Calculated properties

Q: What does r²SCAN give for La$_{2}$Al$_{2}$Sn in Cmcm?
A: The mean Bader charge (La) is 1.32 e, the mean Bader charge (Al) is -0.36 e and the mean Bader charge (Sn) is -1.92 e.

Task: estimate the r2SCAN+rVV10 result for Ba$_{6}$Bi$_{2}$PN in P2$_{1}$/c.
Answer: distance to the next valence band 0.00 eV

Task: estimate the r2SCAN+rVV10 result for Rb$_{3}$HoTm$_{2}$S$_{6}$ in C2/m (remark: 4f levels left out).
Answer: energy above hull 0.0 meV/atom and density 5.02 g/cm³

Task: estimate the r²SCAN result for SiO2 in P1.
Answer: mean electron mass 0.56 m_e
Measurements on SiO2 (amorphous) find an electron mass of 0.5 m_e (film, tunnelling effective mass, thermally grown thin oxide, Fowler-Nordheim tunnelling).